Calculated properties

Calculations on AgBiCr₄O₁₄ (I4, No. 79) with GW (G0W0@r2SCAN) yield a calculated least direct gap of 3.38 eV, a quasiparticle weight at valence top of 0.68, a quasiparticle weight at conduction bottom of 0.71, a calculated band gap with spin-orbit coupling of 3.21 eV and a calculated least direct gap with spin-orbit coupling of 3.21 eV.